Computed values

SiO$_{2}$ on (001) silicon (model 4), Si dangling bond (backed by three O) (charge +1; 3.4 Å into the amorphous SiO2 from the interface; nearest its centre are Si at 0.0 Å, O at 1.6 Å and O at 1.6 Å) in a stack
functional: PBEsol on HSE06 geometries
remark: atoms' shifts narrowly missed their lab check; one small model of the interface
initial-state O 1s BE shift due to the defect for the atom with the lower of 2 distinct values 3.7 Å from its center: 1.18 eV
defect-induced initial-state O 1s binding-energy shift for one atom 3.7 Å from the defect center (higher-valued of 2 site types at that distance): 1.39 eV
initial-state shift in the 1s binding energy of one oxygen atom caused by the defect centered 3.9 Å away: 1.12 eV
initial-state O 1s BE shift due to the defect for the atom with the lower of 2 distinct values 4.0 Å from its center: 0.49 eV
defect-induced initial-state O 1s binding-energy shift for one atom 4.0 Å from the defect center (higher-valued of 2 site types at that distance): 0.77 eV